Computed values

When alpha-Sr3(PO4)2 in R-3m is calculated with DFT-r2SCAN, the E_f is -3.16 eV/atom. When it is measured, the formation enthalpy is -4129 kJ/mol (298 K).
When F5Li2Mo in No. 87 is calculated with r²SCAN+U, the E_f is -2.91 eV/atom.
When CNScZr in No. 123 is calculated with DFT-r2SCAN, the E_f is -1.44 eV/atom.
When hafnium indium carbide MAX phase is calculated with r²SCAN+rVV10, the E_f is -0.84 eV/atom.
When H3Ti4 in No. 220 is calculated with DFT-r2SCAN, the E_f is -0.30 eV/atom.
We ran r²SCAN+rVV10 on Cs3Tl5 in No. 160 and found that its E_f is -0.11 eV/atom.
When GeMg2Te4 in No. 62 is calculated with DFT-r2SCAN, the E_f is -0.60 eV/atom.
We ran DFT-r2SCAN on Au4CsTh in No. 191 and found that its E_f is -0.57 eV/atom.